{"compound": "tantalum niobium nitride TaNbN2", "space_group": "P3m1", "method": "PBE", "formation energy [eV/atom]": -0.78}
{"compound": "yttrium cadmium bismuth oxide YCd4BiO4", "space_group": "P4/mmm", "method": "SevenNet-l3i5 (machine-learned potential)", "formation energy [eV/atom]": -1.22}
{"compound": "K2WF4Cl2", "space_group": "P4/mmm", "method": "PBEsol", "remark": "doubtful: it includes the strain energy of another functional's geometry", "formation energy [eV/atom]": -1.77}
{"compound": "intermetallic Au2CuInSn4", "space_group": "P2/m", "method": "optB86b-vdW", "remark": "doubtful: it includes the strain energy of another functional's geometry", "formation energy [eV/atom]": -0.07}
{"compound": "V3Nb3CN5", "space_group": "Cm", "method": "PET-OMAD-S (machine-learned potential)", "formation energy [eV/atom]": -1.14}
{"compound": "Bi2FeAlO6", "space_group": "R3", "method": "LDA", "remark": "not the ground state; doubtful: it includes the strain energy of another functional's geometry", "formation energy [eV/atom]": -1.81}
{"compound": "TaWGe2Si2", "space_group": "C2/m", "method": "PBEsol", "formation energy [eV/atom]": -0.29}
{"compound": "europium nickel phosphide EuNi10P2", "space_group": "P4/nmm", "method": "PBE+U", "formation energy [eV/atom]": -0.29}
{"compound": "Sr4TiV3O12", "space_group": "C2/m", "method": "PBE+U", "formation energy [eV/atom]": -3.07}
{"compound": "copper scandium bromide CuScBr4", "space_group": "C2/m", "method": "MACE-MPA-0+D3(BJ) (machine-learned potential)", "formation energy [eV/atom]": -1.44}
{"compound": "InB2N3", "space_group": "Fmm2", "method": "rVV10", "formation energy [eV/atom]": -0.56}
{"compound": "palladium titanium germanide PdTiGe", "space_group": "P4/nmm", "method": "SCAN", "formation energy [eV/atom]": -0.52}
{"compound": "intermetallic Co3Fe", "space_group": "P-6m2", "method": "SevenNet-0 (machine-learned potential)", "formation energy [eV/atom]": 0.11}
{"compound": "double perovskite Ba2CoMoO6", "method": "r²SCAN", "formation energy [eV/atom]": -2.49}
{"compound": "In2YAlN4", "space_group": "Cm", "method": "PET-OMat-S (machine-learned potential)", "formation energy [eV/atom]": -0.64}
{"compound": "BePb2S2Se", "space_group": "P3m1", "method": "PET-OMAD-S (machine-learned potential)", "formation energy [eV/atom]": -0.43}
{"compound": "W2Sn2Se7Te", "space_group": "P3m1", "method": "PBE", "remark": "doubtful: it includes the strain energy of another functional's geometry", "formation energy [eV/atom]": -0.16}
{"compound": "SbAl3PAs3", "space_group": "Pm", "method": "PBEsol", "formation energy [eV/atom]": -0.20}
{"compound": "La2PtZnGe2", "space_group": "P-6m2", "method": "PBE", "formation energy [eV/atom]": -0.87}
{"compound": "titanium molybdenum nitride Ti2MoN3", "space_group": "P-3m1", "method": "WC", "formation energy [eV/atom]": -1.66}
{"compound": "layered hexagonal aluminum nitride", "system": "starting from the P63/mmc structure", "method": "SCAN", "formation energy [eV/atom]": -1.60, "expt.": "AlN (hexagonal, P63mc): formation enthalpy = -318.6 kJ/mol"}
{"compound": "germanium ditelluride", "space_group": "P42/nmc", "method": "r2SCAN+rVV10", "remark": "doubtful: it includes the strain energy of another functional's geometry", "formation energy [eV/atom]": 0.03}
{"compound": "intermetallic Mn2FeNi9", "space_group": "P4/mmm", "method": "SevenNet-0 (machine-learned potential)", "formation energy [eV/atom]": -0.06}
{"compound": "niobium titanium sulfide NbTiS4", "space_group": "P-6m2", "method": "rVV10", "formation energy [eV/atom]": -1.23}
{"compound": "Hf2Nb3CN4", "space_group": "Cm", "method": "PBEsol", "formation energy [eV/atom]": -1.41}
{"compound": "hafnium titanium nitride HfTiN2", "space_group": "P3m1", "method": "PBEsol", "formation energy [eV/atom]": -1.94}
{"compound": "Sn2OF2", "space_group": "C2/m", "method": "r²SCAN", "remark": "doubtful: it includes the strain energy of another functional's geometry", "formation energy [eV/atom]": -2.01}
{"compound": "Al6N5Sb", "space_group": "P3m1", "method": "PET-MAD-S 1.6 (machine-learned potential)", "formation energy [eV/atom]": -1.26}
{"compound": "TaNb3C4", "space_group": "Pmmm", "method": "PBE", "formation energy [eV/atom]": -0.64}
{"compound": "intermetallic PtFeNi6", "space_group": "Cmmm", "method": "LDA", "remark": "doubtful: it includes the strain energy of another functional's geometry", "formation energy [eV/atom]": -0.04}
{"compound": "2H-gallium antimonide", "system": "input geometry: Cmc2_1, No. 36", "method": "PET-MAD-S 1.6 (machine-learned potential)", "formation energy [eV/atom]": -0.23, "expt.": "GaSb (F-43m): formation enthalpy = -41.8 kJ/mol (298 K)"}
{"compound": "Ca2TiGeAs4", "space_group": "I-4", "method": "PBEsol", "formation energy [eV/atom]": -0.56}